First-principles data

We ran r2SCAN+rVV10 on a film of Re(10-10) (P6_3/mmc) on W2C(010) (Pbcn) and found that its work of separation is 5.37 J/m² and its shortest distance across is 2.16 Å.
We ran r2SCAN+rVV10 on a film of YF3(111) (Pnma) on RbO(011) (Immm) and found that its work of separation is 0.719 J/m², its shortest distance across is 2.13 Å and its interface dipole is 1.89 eV.
We ran r2SCAN+rVV10 on a film of KBr(100) (Fm-3m) on BP(100) (F-43m), fit 2 and found that its work of separation is 0.261 J/m², its shortest distance across is 3.39 Å and its interface dipole is -0.680 eV.
When Fm-3m KBr(110) on P-4m2 HgCdTe2(100) [zincblende (110)], fit 2 is calculated with r2SCAN+rVV10, the work of separation is 0.469 J/m², the shortest distance across is 2.84 Å and the interface dipole is -1.27 eV.
When Pt(111) deposited on X1 oxyorthosilicate-type La2SiO5(100) is calculated with r2SCAN+rVV10 (remark: this method failed a lab check: a work of adhesion's change between two substrates), the work of separation is 1.23 J/m², the work of adhesion (at most twice the metal's surface energy) is 1.23 J/m² and the contact angle is 114 degrees.
We ran r2SCAN+rVV10 on a film of LiBr(100) (Fm-3m) on IrP3(110) (Im-3), fit 2 and found that its work of separation is 0.534 J/m², its shortest distance across is 2.53 Å and its interface dipole is -0.956 eV.
We ran r2SCAN+rVV10 on a film of KBr(100) (Fm-3m) on Ba2SnO4(001) (I4/mmm) and found that its work of separation is 0.269 J/m², its shortest distance across is 2.82 Å and its interface dipole is 0.109 eV.
When a film of CaF2(111) (Fm-3m) on RbTmS2(0001) (R-3m) is calculated with r2SCAN+rVV10, the work of separation is 0.205 J/m², the shortest distance across is 3.09 Å and the interface dipole is 0.439 eV.
When a film of HoAs(100) (Fm-3m) on ScF3(110) (Pm-3m), fit 2 is calculated with r2SCAN+rVV10 (remark: this method failed a lab check: work of separation), the work of separation is 1.05 J/m².
We ran r2SCAN+rVV10 on a film of NaMgF3(010) (Pnma) on CaP(10-10) (P-62m), fit 2 and found that its work of separation is 1.02 J/m², its shortest distance across is 2.21 Å and its interface dipole is -0.809 eV.
We ran r2SCAN+rVV10 on Na(110) deposited on TaN-ended TaN(11−21) (ε-TaN type) and found that its work of separation is 1.12 J/m², its work of adhesion (at most twice the metal's surface energy) is 0.526 J/m², its contact angle is 0 degrees and its spacing is 2.15 Å.
When a film of ScAlO3(001) (Pnma) on GdAlO3(100) (Pnma) is calculated with r2SCAN+rVV10, the work of separation is 3.87 J/m², the shortest distance across is 1.85 Å and the interface dipole is 0.403 eV.
We ran r2SCAN+rVV10 on a film of ZnTe(110) (F-43m) on Te(10-10) (P3_121) and found that its work of separation is 0.393 J/m², its shortest distance across is 2.92 Å and its interface dipole is 0.503 eV.
We ran r2SCAN+rVV10 on a film of BaSe(100) (Fm-3m) on AlInN2(010) (Pmc2_1) [wurtzite (10-10)] and found that its work of separation is 0.762 J/m², its shortest distance across is 2.78 Å and its interface dipole is -0.879 eV.
When a film of Ag2SiS3(001) (P2_1/c) on SnO2(110) (P4_2/mnm) is calculated with r2SCAN+rVV10, the work of separation is 0.577 J/m², the shortest distance across is 2.23 Å and the interface dipole is -0.389 eV.
We ran r2SCAN+rVV10 on a film of CaF2(111) (Fm-3m) on LaVO4(010) (P2_1/c) and found that its work of separation is 0.571 J/m², its shortest distance across is 2.35 Å and its interface dipole is -0.190 eV.
When a film of TaB2(10-12) (P6/mmm) on BaTe(100) (Fm-3m) is calculated with r2SCAN+rVV10 (remark: this method failed a lab check: work of separation), the work of separation is 1.34 J/m².
We ran r2SCAN+rVV10 on a film of SrCl2(111) (Fm-3m) on BaMg2Sb2(0001) (P-3m1), fit 2 and found that its work of separation is 0.230 J/m², its shortest distance across is 2.65 Å and its interface dipole is -0.519 eV.
When Cr(110) deposited on ζ-Fe2N-type V2C(111) is calculated with r2SCAN+rVV10, the work of separation is 3.39 J/m², the work of adhesion (at most twice the metal's surface energy) is 3.39 J/m², the contact angle is 85.3 degrees and the spacing is 1.02 Å.
We ran r2SCAN+rVV10 on a film of CaO(100) (Fm-3m) on SrGd2O4(001) (Pnma) and found that its work of separation is 1.21 J/m², its shortest distance across is 2.35 Å and its interface dipole is -0.890 eV.
We ran r2SCAN+rVV10 on RuAl(110) deposited on ZrO2(110) (polar orthorhombic hafnia type) (remark: this method failed a lab check: a work of adhesion's change between two substrates) and found that its work of separation is 1.76 J/m², its work of adhesion (at most twice the metal's surface energy) is 1.76 J/m² and its contact angle is 110 degrees.
When a film of LaPt2(111) (Fd-3m) on AlN(11-20) (P6_3mc) is calculated with r2SCAN+rVV10 (remark: this method failed a lab check: work of separation), the work of separation is 2.37 J/m².
We ran r2SCAN+rVV10 on a film of MgO(100) (Fm-3m) on PbTiO3(100) (Pm-3m) and found that its work of separation is 1.20 J/m², its shortest distance across is 1.98 Å and its interface dipole is -0.956 eV.
When a film of AlN(10-10) (P6_3mc) on CuBS2(103) (I-42d), fit 2 is calculated with r2SCAN+rVV10, the work of separation is 1.40 J/m², the shortest distance across is 1.92 Å and the interface dipole is -0.162 eV.